DFT results

Compound  Space group  Method  Result
Ni$_{5}$RuZn$_{4}$  P4/mmm, no. 123  r2SCAN  energy width ΔE of the hyperbolic window 0.00 eV; ⟨ε$_{2}$^inter⟩ (800–2500 nm) 51
Ba3SrMg2Si4O14  Cm  r2SCAN shifted to the HSE06 gap  RI at 589 nm (along a) 1.66; refractive index n along [010] at λ = 589 nm 1.66; index of refraction along c at a wavelength of 589 nm 1.68